Computed values

When ordered Sc0.375Ga0.625N in I-4m2 is calculated with LDA (VWN) (remark: doubtful: it includes the strain energy of another functional's geometry), the ScN–GaN mixing energy (F-43m endmembers as reference) is 84.49 meV/atom.
We ran RPA@r²SCAN on ordered Sc0.25Ga0.75N in P-43m and found that its ScN–GaN mixing energy (F-43m endmembers as reference) is 77.28 meV/atom.